| Compound | Symmetry | Case | Theory | Remark | Result |
|---|---|---|---|---|---|
| monoclinic Zr$_3$In$_2$S$_6$ | C2/m | -2.25% equibiaxial strain in (010) | PBEsol | - | volume 21.7 Å³ per atom |
| tetragonal ordered Sr$_{0.5}$Ca$_{0.5}$Se$_2$ | P4/nbm | - | HSE06 | - | onset of strong absorption (10 per μm) 3.110 eV; reflectance at 589 nm 20.63 %; refractive index at 589 nm 2.664; refractive index at 193 nm 2.029; extinction coefficient at 193 nm 1.493 |
| orthorhombic CrPt$_3$ | Pmmn | - | PET-OMat-S (machine-learned potential) | not the ground state | lowest optical phonon at the zone centre (negative if imaginary) 64.92 cm⁻¹ |
| orthorhombic Ca$_3$Co$_3$PbSn$_2$ | Imm2 | - | PBE | - | net moment 0.07 μB per atom |